Crystal; Space group; Case; Theory; Result
TaMnIr2; P4/mmm; -; DFT-r2SCAN; "density of states within about 0.4 eV of the Fermi level 0.689 states/eV per atom; spin polarisation near the Fermi level -23.91 %; largest spin moment on one atom 2.823 μB"
VTi₂ScO₆; R3, rhombohedral; neutral Tiᵢ, 40-atom cell; DFT-PBEsol; "density of states within about 0.4 eV of the Fermi level 0.444 states/eV per atom; spin polarisation near the Fermi level -16.90 %; net spin moment of the cell 4.425 μB; largest spin moment on one atom 1.556 μB"
Ni₉PtMn₂; Cmmm, orthorhombic; neutral Pt(Ni) (site 4 of 4), 24-atom cell; DFT-HSE06; "density of states within about 0.4 eV of the Fermi level 0.285 states/eV per atom; spin polarisation near the Fermi level -27.26 %; net spin moment of the cell 31.62 μB; largest spin moment on one atom 3.944 μB"
ordered CaAuAs₀.₅Sb₀.₅; P3m1, trigonal; neutral V(Sb), 24-atom cell; DFT-PBEsol; density of states within about 0.4 eV of the Fermi level 0.147 states/eV per atom